With ωB97X-D3(BJ), we obtain for the protonolysis reaction Sn(CH3)I3(g) + HI(g) → SnI4(g) + CH4(g) a reacting Sn-C bond length in reactant 1 of 2.11 Å, a MBO of the reacting Sn–C bond in reactant 1 of 1.08, a Sn partial charge in the first reactant (Hirshfeld scheme) of 0.36 e, a r(H-I) for the reacting bond of reactant 2 of 1.61 Å and a H–I Mayer bond order in the second reactant (reacting bond) of 0.99.

With ωB97X-D3(BJ), we obtain for the gas-phase protolysis Sn(CH3)4 + CH3CH2OH → Sn(CH3CH2O)(CH3)3 + CH4 a reacting Sn-C bond length in reactant 1 of 2.14 Å, a MBO of the reacting Sn–C bond in reactant 1 of 1.02, a Sn partial charge in the first reactant (Hirshfeld scheme) of 0.52 e, a r(H-O) for the reacting bond of reactant 2 of 0.96 Å and a H–O Mayer bond order in the second reactant (reacting bond) of 0.98.